Computed values

With DFT (r2SCAN), we obtain for CsPdF₄ (space group P4/mbm) a D_calc of 5.04 g/cm^3, a decomposition energy (negative if stable) of 30 meV/atom and a cohesive energy of the solid of 3.47 eV/atom.
With DFT (r2SCAN), we obtain for Li₅EuS₄ (space group R-3m) (remark: the magnetic order is undecided) a net magnetization of 0.60 Bohr magnetons per atom.
Calculations on α-ThSi2-type LaGe2 (space group I41/amd) with DFT (r2SCAN) yield a theoretical E_gap of 0.00 eV. As measured, LaGe2 (I41/amd) has a band gap of 0 eV (ThSi2 type (tI12), a metal, no gap).
With HSE06 with spin-orbit coupling, we obtain for KLaTeS (space group R-3m) a HSE06+SOC band gap of 1.63 eV, a spin splitting at the top of the valence band with the HSE06 hybrid functional of 0.000 meV, a HSE06 valence-band-edge Rashba constant of 0.00 eV Å, a CBM spin splitting (HSE06) of 0.000 meV, an αR (CBM, HSE06) of 0.00 eV Å and a HSE06 VBM valley splitting of 0.000 meV.
With hybrid DFT (HSE06), we obtain for LiCaBi (space group P4/nmm) a theoretical E_gap of 1.32 eV.
With PBE+U, we obtain for Ni(OH)F (space group Pmn2₁) a theoretical E_gap of 3.80 eV.
Calculations on dithallium oxide (Tl₂O) (space group R-3m) with r2SCAN+rVV10 yield a compression modulus of 29 GPa.
With DFT (r2SCAN), we obtain for Na2Cu2ZnTe3 (space group P63mc) a theoretical direct band gap of 0.67 eV.
With hybrid DFT (HSE06), we obtain for Cs₂NaPdCl₆ (space group I4/mmm) a theoretical direct band gap of 1.45 eV.
Calculations on half-Heusler LiCdP (space group F-43m) with r2SCAN+rVV10 yield a formation energy from the elements of -0.56 eV/atom.
With DFT-PBE, we obtain for Sr3V2O8 (space group R-3m) a D_calc of 4.34 g/cm^3, a decomposition energy (negative if stable) of -78 meV/atom and a cohesive energy of the solid of 6.00 eV/atom.
Calculations on Li₂TaSbO₆ (space group Pnn2) with DFT (r2SCAN) yield a formation energy from the elements of -2.36 eV/atom.
With DFT (r2SCAN), we obtain for iridium disulphide (IrS₂) (space group P-3m1) a net magnetization of 0.00 Bohr magnetons per atom.
Calculations on KMgCuC₄ (space group P4₂22) with DFT (r2SCAN) yield an average volume per atom of 19.0 Å3/atom.
With DFT (r2SCAN), we obtain for Co₂BeGe₂ (space group P-3m1) a theoretical E_gap of 0.00 eV.
Calculations on CuAl2-type dimanganese boride (double counting: fixed, kelvin: 600) with PBEsol+DMFT at 600 K with a fixed double counting yield a percentage of magnetic-ion-derived states at the poorer edge of the DMFT gap Eg, reported as 0 if Eg is zero or set by a wide band of 0.0 % and an average long-lived magnetic moment of the Mn atoms from DMFT of 0.6 μ_B.